Simulation summary

Calculations on MgCdZnAs₂ (No. 142) (temperature: 300) with r²SCAN+rVV10 yield a lattice thermal conductivity in its best direction at 300 K by the Boltzmann equation in r2SCAN of 1.09 W/(m K), a mean lattice thermal conductivity with one isotope of each element at 300 K by the Boltzmann equation in r2SCAN of 1.06 W/(m K), a share of the heat-carrying phonons' scattering that is by four-phonon collisions at 300 K by the Boltzmann equation in r2SCAN of 10.1 %, a free path beyond which half of the heat is carried at 300 K by the Boltzmann equation in r2SCAN of 76.3 nm, a lattice thermal conductivity along a at 300 K by the Boltzmann equation in r2SCAN of 1.09 W/(m K) and a lattice thermal conductivity along b at 300 K by the Boltzmann equation in r2SCAN of 1.09 W/(m K).
Calculations on LiBa₃Nb₂O₅(BO₃)₂F (No. 44) with DFT (r2SCAN) yield a net moment of 0.00 μB per atom.
With DFT (r2SCAN), we obtain for BaCd₂Zn₄ (No. 139) a net moment of 0.00 μB per atom.
With r²SCAN+rVV10, we obtain for OsW2Te4 (P-1) a density of 10.00 g/cm³, an energy above competing phases of -14 meV/atom and a cohesive energy of 5.19 eV/atom.
Calculations on BaSnSeS₂ (No. 62) with HSE06+D3 yield an energy of formation of -1.35 eV per atom.
Calculations on CuPt-ordered In₂AsP (No. 160) (temperature: 300) with Boltzmann equation in r²SCAN yield a mean lattice thermal conductivity at 300 K by the Boltzmann equation in r2SCAN of 35.28 W/(m K), a lattice thermal conductivity in its worst direction at 300 K by the Boltzmann equation in r2SCAN of 35.10 W/(m K), a ratio of the best direction's lattice thermal conductivity to the worst's at 300 K by the Boltzmann equation in r2SCAN of 1.01, a mean width of the phonons, as a share of their frequency, in r2SCAN at 300 K of 0.8 % and a share of the lattice thermal conductivity that is tunnelling between modes at 300 K by the Boltzmann equation in r2SCAN of 0.16 %.
Calculations on Na₂BaO (No. 129) with DFT (r2SCAN) yield a shear modulus of 11 GPa and a Young's modulus of 26 GPa.
Calculations on YTiRuO6 (P312) with DFT (r2SCAN) yield an energy of formation of -2.64 eV per atom.
With hybrid DFT (HSE06), we obtain for Ba₂SbF₇ (No. 14) a calculated band gap of 5.77 eV.
With a model fitted to full electron-phonon transport (PBEsol, on bands fitted to HSE06's, with spin-orbit coupling), we obtain for InAl2Sb3 (Cc) a best power factor with holes, as a mean over directions, by a model fitted to full matrix elements of 26 μW/(cm K²).
With hybrid DFT (HSE06), we obtain for SrB6O4N4 (C2/c) a calculated band gap of 6.06 eV.
With r²SCAN+rVV10, we obtain for wurtzite aluminium antimonide (112̄0) a surface energy of 0.69 J/m².
Calculations on the (100) surface of In4GeTe5 (I4/m) with r²SCAN+rVV10 yield a surface energy of 0.41 J/m².
With DFT (r2SCAN), we obtain for PaNbO₅ (No. 62) (spin-restricted) a density of 6.74 g/cm³ and a cohesive energy of 7.24 eV/atom.
Calculations on Ge₃SiO₈ (No. 12) (temperature: 300) with DFT (r2SCAN) yield a lattice thermal conductivity in its best direction at 300 K by the Boltzmann equation in r2SCAN of 44.21 W/(m K), a mean lattice thermal conductivity with one isotope of each element at 300 K by the Boltzmann equation in r2SCAN of 37.63 W/(m K), a share of the heat-carrying phonons' scattering that is by four-phonon collisions at 300 K by the Boltzmann equation in r2SCAN of 2.1 %, a free path beyond which half of the heat is carried at 300 K by the Boltzmann equation in r2SCAN of 79.2 nm, a lattice thermal conductivity along a at 300 K by the Boltzmann equation in r2SCAN of 32.66 W/(m K) and a lattice thermal conductivity along b at 300 K by the Boltzmann equation in r2SCAN of 44.21 W/(m K).
Experiment gives CoNi3 (Fm-3m) a saturation moment per atom of 0.9 μB (extrapolated to 0 K and infinite field, magnetic induction). Calculations on L12 CoNi₃ with DFT (r2SCAN) yield a net moment of 1.05 μB per atom.